Simulation summary

Formula  Symmetry  Functional  Remark  Energy relative to the composition-weighted average of ZrTe<sub>3</sub> and TiTe<sub>3</sub> in their P21/m forms [meV per atom]
ZrTiTe<sub>6</sub>  P-1  HSE06+D3(BJ)  doubtful: it includes the strain energy of another functional's geometry  10.53
Zr<sub>3</sub>TiTe<sub>12</sub>  Cm  HSEsol  doubtful: it includes the strain energy of another functional's geometry  5.499